Computed values

* Ti8C2N3 (C2/m), (111) surface: r2SCAN meta-GGA work function Φ 3.36 eV
* C14 Laves phase Mg2Cu3Si(21-30) slab: r2SCAN meta-GGA work function Φ 4.05 eV